La3CoZn [Pmc21]; DFT (r2SCAN); net magnetic moment μ: 0.0 Bohr magnetons per atom
KTaWO6 [Ima2]; r2SCAN+rVV10; net magnetic moment μ: 0.0 Bohr magnetons per atom
SrAg2In3(100) [C2/m]; DFT (r2SCAN); electron work function: 3.9 eV
ordered ZrSe1.5S1.5 [Pm]; DFT (r2SCAN); high-frequency relative permittivity: 8.56
Ba2Bi3 [Immm], (110) surface; r2SCAN+rVV10; electron work function: 3.8 eV
lime (CaO); DFT (r2SCAN); r2SCAN-calculated ε_inf: 3.52 [observed: electronic permittivity 3.28 (square of refractive index)]
Si3As4 [P-43m]; hybrid DFT (HSE06); lattice thermal conductivity (LTC) along the highest-LTC direction, HSE06-BTE, 300 K: 19.18 W m⁻¹ K⁻¹
GaCrTeO6 [P42nm], temperature: 300, mass of: Cr, mass: 103.0; Boltzmann equation in r2SCAN+U, with Cr's mass set to 103; average frequency-normalised phonon broadening at 300 K from Boltzmann transport in r2SCAN+U with a modified mass for one element: 0.79 %; relative coherence contribution to the lattice thermal conductivity at 300 K (BTE, r2SCAN+U, mass of one element modified): 1.24 %; τ_4ph⁻¹/τ_tot⁻¹ of heat-carrying modes (300 K, BTE, r²SCAN+U, modified mass for one element): 3.1 %; mean free path Λ_50 at which the normalised cumulative κ_lat reaches 0.5 (r²SCAN+U BTE, one element's mass modified, T = 300 K): 81.8 nm
BiAlSeCl4 [I-4]; r2SCAN+rVV10; ρ_calc: 3.82 g/cm³; formation energy with respect to competing phases: 5 meV per atom; E_coh: 3.44 eV atom⁻¹
NaAg2GaF6 [P21/c]; DFT (r2SCAN); ρ_calc: 5.43 g/cm³; formation energy with respect to competing phases: -11 meV per atom; E_coh: 3.77 eV atom⁻¹
KSi6O2N7 [Cm]; hybrid DFT (HSE06); calculated E_g: 5.6 eV
BeGeN2(100) [Pna21]; r2SCAN+U; E_surf: 2.2 J/m^2
Al2GeS [I-42d]; hybrid DFT (HSE06); valence band complexity factor N_v*K* from HSE06: 4.2; smallest eigenvalue of the HSE06 hole effective mass tensor: 0.64 m_e; largest principal hole effective mass (HSE06): 0.72 m_e; smallest HSE06 direct gap between the top two valence bands near the band edge: 0.02 eV; assured HSE06 complexity factor for holes: 4.2; assured valence-band density of states effective mass at the HSE06 level: 1.60 m_e
Li2HgGeO4 [Pmn21]; hybrid DFT (HSE06); net magnetic moment μ: 0.0 Bohr magnetons per atom
Cr4SnS8 [F-43m]; Boltzmann equation in r2SCAN (remark: without scattering by spins); κ_L,max/κ_L,min at 300 K (r2SCAN, BTE): 1.00; lowest principal lattice thermal conductivity at 300 K from the phonon Boltzmann equation with r2SCAN force constants: 14.37 W m⁻¹ K⁻¹; κ_l,avg at T = 300 K (r²SCAN): 14.37 W m⁻¹ K⁻¹
Ti7W8(301) [P42/mnm]; DFT (r2SCAN); E_surf: 2.8 J/m^2